First-principles data

Compound  Space group  Method  Result
copper molybdenum oxide (CuMoO3)  P-1  DFT (r2SCAN)  V/N 14.8 Å3/atom
Bi2Ge2S5  P21/m  r2SCAN+rVV10  V/N 22.6 Å3/atom
Na3Os5Pb2 intermetallic  P-3m1  DFT (r2SCAN)  ρ_calc 11.03 g/cc; decomposition energy ΔEd (compound minus competing phases) 89 meV per atom; cohesive energy Ec 4.99 eV atom⁻¹; DOS(EF) 0.52 per eV per atom
HgBe4Se5  P-4m2  r2SCAN+rVV10  V/N 19.1 Å3/atom
platinum aluminum oxide (Pt3AlO2)  P3m1  DFT (r2SCAN)  ρ_calc 14.83 g/cc; decomposition energy ΔEd (compound minus competing phases) 41 meV per atom; cohesive energy Ec 5.81 eV atom⁻¹; DOS(EF) 0.69 per eV per atom
radium telluride (RaTe3)  P4bm  r2SCAN+rVV10  magnetization M 0.00 Bohr magnetons per atom
barium hafnium oxide (Ba3HfO5)  P4/ncc  DFT (r2SCAN)  ρ_calc 6.32 g/cc; decomposition energy ΔEd (compound minus competing phases) 123 meV per atom; cohesive energy Ec 6.12 eV atom⁻¹
barium chromium sulfide (BaCrS2)  P4/nmm  hybrid DFT (HSE06)  computed band-gap energy 1.14 eV